bare (110) face of tungsten, reaction [C5H7O2]* + WF6 → F* + [C5H7O2]WF5* at a full inhibitor layer of acetylacetone (enol) (bound by Hacac → C5H7O2* + ½ H2; 2.7 per nm²), surface cell area 1.48 nm²; r2SCAN+rVV10; reacting W-O distance at the transition state 2.08 Å; reacting W-F distance at the transition state (shorter of two) 1.99 Å; reacting W-F distance at the transition state (longer of two) 2.43 Å